Computed values

We ran LDA on Bi3InSTe5 in Cm and found that its calculated band gap is 0.79 eV. When Au6Sn2Bi3Sb in Amm2 (+1.6% uniaxial strain along [001], other dimensions held) is calculated with HSE12, the calculated band gap is 0.00 eV.